According to RPBE, AlSb in F-43m ([111] tensile deformation with full transverse and shear relaxation) (remark: not checked against measurements) has an engineering tensile strain at peak stress of 16.5 %. According to r2SCAN meta-GGA, a Be<sub>Nb</sub> center in bcc Nb (remark: the same calculation in PBEsol missed its lab check) has an isotropic elastic dipole (positive for lattice expansion) of -8.1 eV. At the HSE06 on r2SCAN geometries level, a Ga atom (bonded to 4 O; 2.32 Å from the defect) at interstitial H (charge +1; as a hydroxyl; nearest metals Ga at 2.3 Å, Zn at 2.4 Å, Zn at 2.8 Å, Ga at 3.0 Å and Ga at 3.3 Å) in amorphous Ga-Zn oxide (Ga:Zn = 5:1) (remark: such values missed their lab check; a learned potential made the glass) shows a ⁷¹Ga NMR quadrupolar coupling parameter C_Q of 27.3 MHz. According to r2SCAN meta-GGA, an added Sb atom in ZrB<sub>2</sub> in P6/mmm (having replaced one B by kick-out, that B pushed off its site) has a Sb Bader charge of -0.75 e, a Sb site moment, m(Sb) of 0 μ_B, a relaxation volume ΔV<sub>rel</sub> of 33.2 Å3, a shortest Sb-B interatomic distance of 2.14 Å and a shortest Sb-Zr interatomic distance of 2.68 Å. According to r2SCAN meta-GGA, an O atom (neighbours Zn at 1.93 Å (which has 4 O), Ga at 1.95 Å (4 O), Zn at 2.07 Å (4 O), Zn at 2.16 Å (4 O)) in amorphous gallium zinc oxide with an atomic Ga:Zn ratio of 1:1 (quenched sample no. 8, free of defects) (remark: not checked against measurements; a learned potential made the glass) has an initial-state O 1s core-level shift (CLS) from the mean O binding energy in the defect-free film of 0.32 eV. At the HSE06 hybrid DFT level, N on O's site near the interface of SiO2 on Si(001) (1.3 Å into the amorphous SiO2 from interface 2, at a site bonded to 2 Si, Fermi level at the VBM of Si, against N2 molecules and O2 molecules) (remark: one site in one model; includes a wider rearrangement of the stack; not checked against measurements) shows a ΔE<sub>f</sub>, charge state +1 of 5.19 eV, a ΔE<sub>f</sub>, charge state 0 of 4.83 eV and a ΔE<sub>f</sub>, charge state -1 of 4.57 eV. At the GGA-PBEsol level, TaAl<sub>3</sub> in I4/mmm (D022 structure, uniaxial tension along [100] at a constant hydrostatic tension of 2 GPa, all other stress components relaxed, stress and strain measured from the hydrostatic state) (remark: not checked against measurements; in r2SCAN an instability sets in before the peak) shows an ideal tensile strength σ<sub>ideal</sub> at the first Cauchy stress maximum of 19.8 GPa and an engineering tensile strain at peak stress of 13.3 %. According to ωB97M-V/C-PCM//B3LYP-D4, Si-C bond breaking by acid hydrolysis (H<sub>3</sub>O⁺, aqueous) in the Si(OH)<sub>3</sub>-CH<sub>3</sub> cluster model of a low-dielectric-constant organosilicate (1 further explicit water, etchant at 1 mol/L, dissociative path) (remark: this method missed its lab check; with so few waters the separated reactants lie too high, so the etchant seems too reactive) has a Gibbs free energy of association of the separated reactants into the reactant complex at 25 °C of 11.6 kJ/mol, a Gibbs energy of the first transition state relative to the separated reactants (Si-C breaks and H transfer, 25 °C) of 151.0 kJ/mol, a Gibbs energy of the first intermediate relative to the separated reactants (with the bond broken and nothing in its place, 25 °C) of 114.1 kJ/mol, a G(INT2) − G(separated reactants) at 25 °C (bond cleaved, no new bond in its place) of 126.3 kJ/mol and a Gibbs free energy of the product complex relative to the separated reactants at 25 °C of -43.8 kJ/mol. At the HISS level, a Pt<sub>i</sub> center in alpha-Al<sub>2</sub>O<sub>3</sub> (total spin moment of 1 μB in the +1 charge state and 0 μB in the 0 charge state) (remark: such values missed their lab check) shows an E<sub>rel</sub> (q = +1, from the q = 0 geometry) of 2.09 eV and an E<sub>rel</sub> (q = 0, from the q = +1 geometry) of 2.12 eV. According to ωB97M-V with measured sublimation enthalpies, the reaction NiCp2(g) + 5 H2(g) → Ni(s) + 5 C2H4(g) (remark: this method missed its lab check) has a reaction enthalpy at 298 K of -0.91 eV. At the LC-ωPBE-D3(BJ)/SMD//B3LYP-D4 level, the aqueous-phase oxidation of SiF-Si at its Si-Si bond (corner site, H-passivated Si10 cluster, (111) model) by ClO⁻ (multistep oxidation in 1 M etchant with 3 extra explicit solvent waters) (remark: this method missed its lab check) shows a Gibbs free energy of association of the separated reactants into the reactant complex at 25 °C of 39.1 kJ/mol, a Gibbs free energy of the intermediate (adduct) relative to the separated reactants at 25 °C of 41.6 kJ/mol, a Gibbs energy of the second transition state relative to the separated reactants (Si-O forms, Si-Si breaks and O-Cl breaks, 25 °C) of 52.4 kJ/mol and a Gibbs free energy of the product complex relative to the separated reactants at 25 °C of -435.0 kJ/mol. At the r2SCAN ΔSCF on r2SCAN+rVV10 geometries level, a Cl atom (bonded to 3 Rh of the surface; one of 2 alike) of the adsorbed product of the step WCl4* → WCl3* + Cl* (earlier: WCl5 dissociates at its bond to Cl) on bare Rh(111) (coverage 1.01 per nm²) (remark: its lab check passed, but had no case like this; the product may have lower forms) shows a Cl 2p3/2 binding energy (referenced to the Fermi level, calibrated to one measured line) of 198.53 eV. According to ωB97X-D3(BJ), the transition state of the gas-phase silylation Ru(CH2CHCH2)2(cod) + SiH4 → Ru(CH2CHCH2)(SiH3)(cod) + CH3CHCH2 (singlet path; cod: 1,5-cyclooctadiene) has a breaking Ru–C bond length of 2.25 Å, a Mayer bond order of the breaking Ru–C bond of 0.75, a breaking H–Si bond length of 1.78 Å, a Mayer bond order of the breaking H–Si bond of 0.34, a distance between the Ru and Si atoms of the bond being made of 2.45 Å and a Mayer bond order of the incipient Ru···Si bond of 0.70. At the HSE06 hybrid DFT level, the (Ta<sub>Hf</sub> + H<sub>i</sub>) complex in monoclinic HfO<sub>2</sub> in P2<sub>1</sub>/c (total spin moment of 1 μB in the +1 charge state and 0 μB in the 0 charge state, with a metastable structure in the +1 charge state) (remark: one charge is never the lowest (negative U); a lower electronic state was found; one vibration describes it poorly; the host also self-traps holes; such values missed their lab check) shows an emission bandwidth at 0 K for hole capture by a center of charge 0 of 0.52 eV. According to rev-vdW-DF2 on r2SCAN+rVV10 geometries, one S atom on free-standing graphene with a single C vacancy whose 3 rim atoms are replaced by N (remark: r2SCAN+rVV10 missed the one such barrier measured; bonds of the sheet break open; the atom probably desorbs more easily than it passes; partly strain, at r2SCAN+rVV10's lattice constant) has a barrier height for translocation through the sheet starting from where it lands of 2.94 eV. At the HSE06 hybrid DFT level, a Ni<sub>Ta</sub> center in ferroelectric LiTaO<sub>3</sub> (remark: less sure for a partly filled d or f shell; the host's gap is unsure; this method missed its lab check) shows a (+/−) defect level above the top of the valence band of 1.53 eV and a (+/−) defect level below the bottom of the conduction band of 3.89 eV. At the r2SCAN meta-GGA level, an O atom (bonded to 4 In; 2.70 Å from the defect) at interstitial H (charge -1; as H on metal; nearest metals In at 1.7 Å, In at 2.0 Å, In at 3.0 Å, In at 3.3 Å and In at 3.4 Å) in amorphous In-Ga oxide (In:Ga = 3:1) (remark: not checked against measurements; a learned potential made the glass; usually not the lowest form at this charge; without the cell's charged background, about 0.2 eV higher per unit of positive charge; with the core hole its sign may differ) shows an initial-state O 1s core-level shift (CLS) from the mean O binding energy in the defect-free film of 0.46 eV and an initial-state ΔBE(O 1s) vs. the same atom without the defect of -0.37 eV. At the PBEsol on HSE06 geometries level, the (N<sub>B</sub> + Va<sub>B</sub>) complex in h-BN (at the measured lattice, charge +1, spin 1, about C2v symmetry, nucleus: N with 2 N at 1.36 to 1.39 Å, part of the defect and with the most spin, mean of 2 alike) shows an a<sub>iso</sub>(¹⁴N) of 9.65 MHz, a dipolar hyperfine coupling T of ¹⁴N (A∥ = A<sub>iso</sub> + 2T) of 15.5 MHz, a ¹⁴N nuclear quadrupole coupling constant of 4.36 MHz and an integrated spin magnetization in the atom's Voronoi volume of 0.534 electrons. At the DD-PBE0 on HSE06 geometries level, the (Ca<sub>Ga</sub> + Fe<sub>Ga</sub>) complex in wurtzite GaN (charge -1, spin 5/2, about Cs symmetry, nucleus: Ga with 4 N at 1.94 to 1.95 Å, 3.15 Å from the atom with the most spin, mean of 2 alike) shows a ⁶⁹Ga quadrupole coupling constant of -1.50 MHz and an integrated spin magnetization in the atom's Voronoi volume of 0.009 electrons. According to ωB97M-V/C-PCM//B3LYP-D4, the aqueous cleavage of the Hf-O bond of Hf(OH)3-OHf(OH)3 (a cluster model of HfO2) by HF2⁻ with NH4⁺ (3 further explicit waters, etchant at 1 mol/L, its parts already together, a path on which the metal first binds the new group) (remark: this method missed its lab check; no saddle was found, so a constrained structure stands in for it; includes the metal's uptake of water; the metal may hold too few waters; forms with a further bridge, which can be much lower, were left out) has a ΔG of TS1 for Hf-F bond formation at 25 °C with respect to the separate reactants of -109.4 kJ/mol. At the PBEsol on r2SCAN geometries level, boron in place of an zirconium atom in amorphous Cu<sub>50</sub>Zr<sub>50</sub> (mean across local environments, one per site) (remark: not checked against measurements; a learned potential made the glass; only 1 site gave a value) shows a substitutional energy with respect to bulk boron and bulk zirconium of 0.99 eV. According to TASK, an As vacancy near the interface of HfO2 on In-terminated InAs(001) (1.9 Å into the InAs from interface 1, the upper cation-terminated (001) face of InAs against HfO2, at a site bonded to 4 In) (remark: one site in one model; one charge is only metastable; the same calculation in HSE06 missed its lab check) has a +3/+2 CTL relative to the InAs VBM of -0.03 eV. According to scalar-relativistic LDA, an isolated neutral Tc–Re atom pair (lowest-energy spin-unrestricted solution found) (remark: unlike r2SCAN's) has a N↑ − N↓ at 0.6 Å separation of 2. According to harmonic transition-state theory on r2SCAN+rVV10//rev-vdW-DF2, MoCl<sub>4</sub>* + H* → MoCl<sub>3</sub>* + HCl* at the Si-terminated (110) facet of Mo<sub>3</sub>Si with 14.8 H per nm² already preadsorbed (supercell area of 1.35 nm²) (remark: the same calculation in rev-vdW-DF2 missed its lab check on clean surfaces' barriers; an adsorbed state may be short-lived; the layer rearranges into a higher form than its reference, and a lower one may exist; the barrier may be too low, as DFT didn't follow the whole path; only an estimate, as no saddle converged; may be too fast, as any rise to the separated fragments isn't counted) has a log10 of the site-normalized forward rate constant in s⁻¹ at unit coverages, 200 °C of -17.6, a log10 of the site-normalized forward rate constant in s⁻¹ at unit coverages, 300 °C of -12.2 and a log10 of the site-normalized forward rate constant in s⁻¹ at unit coverages, 400 °C of -8.4.